With r²SCAN molecular dynamics, we obtain for the recoil ejection of Mo from the surface of monolayer MoS$_{2}$ with an areal density of 2.9 nm⁻² of O substituted on the S sublattice (Mo launched straight out along the surface normal, E$_{recoil}$ = 19.8 eV, 4×Mo-S + 2×Mo-O bonds, 1.66 Å under the highest atom, A = 1.40 nm², T = 0 K, one run) an attractive force drawing Mo back to the surface after 81.66 fs of 4.41 eV/Å, an attractive force drawing Mo back to the surface after 105.66 fs of 1.80 eV/Å, an attractive force drawing Mo back to the surface after 133.37 fs of 0.93 eV/Å, an attractive force drawing Mo back to the surface after 165.19 fs of 0.48 eV/Å and an attractive force drawing Mo back to the surface after 204.19 fs of 0.33 eV/Å.
Calculations on Mn on Al's site in wurtzite AlN in P63mc (charge 0, spin 2, about C3v symmetry, nucleus: Al with 4 N at 1.89 to 1.90 Å, 4.35 Å from the atom with the most spin, mean of 3 alike) with DD-PBE0 on HSE06 geometries (remark: the isotropic part lacks core polarization) yield a ²⁷Al isotropic hyperfine coupling constant of 0.04 MHz and a ²⁷Al anisotropic hyperfine constant b (A∥ = a + 2b) of 0.25 MHz.